DFT results

Compound  Case  Method  Remark  QCC C_Q for Zn-67 [MHz]
amorphous InGaZnO4 of low density (4.75 g/cm³)  Zn atom (bonded to 4 O; 3.98 Å from the defect) at an O vacancy holding one H (charge +1; as H on metal; the missing O was bonded to 2 In and 1 Ga; nearest metals Ga at 1.8 Å, In at 2.3 Å, In at 2.7 Å, Zn at 3.2 Å and In at 3.5 Å)  HSE06 on r2SCAN geometries  such values missed their lab check; a learned potential made the glass  31.0